DFT results

Calculations on La6Sb3AsP2 (space group C2/m, #12) with r2SCAN+rVV10 yield a La 5d PDOS at EF (states/eV/La atom) of 0.065, a La 4f PDOS at EF (states/eV/La atom) of 0.015, a Sb 5s PDOS at EF (states/eV/Sb atom) of 0.00, a Sb 5p PDOS at EF (states/eV/Sb atom) of 0.084, an As 4s PDOS at EF (states/eV/As atom) of 0.00 and an As 4p PDOS at EF (states/eV/As atom) of 0.043.

Calculations on CrTeSe (space group P21/m) with r2SCAN+rVV10 yield a Cr 3d PDOS at EF (states/eV/Cr atom) of 0.38, a Te 5s PDOS at EF (states/eV/Te atom) of 0.014, a Te 5p PDOS at EF (states/eV/Te atom) of 0.51 and a Se 4p PDOS at EF (states/eV/Se atom) of 0.32.

With r2SCAN meta-GGA, we obtain for Sr8RhPt2 (space group C2/m, #12) a Sr 4d PDOS at EF (states/eV/Sr atom) of 0.42, a Rh 4d PDOS at EF (states/eV/Rh atom) of 0.11 and a Pt 5d PDOS at EF (states/eV/Pt atom) of 0.061.

Calculations on HfWSi (space group Pnma, #62) with r2SCAN meta-GGA yield a Hf 5d PDOS at EF (states/eV/Hf atom) of 0.43, a W 5d PDOS at EF (states/eV/W atom) of 0.50 and a Si 3p PDOS at EF (states/eV/Si atom) of 0.080.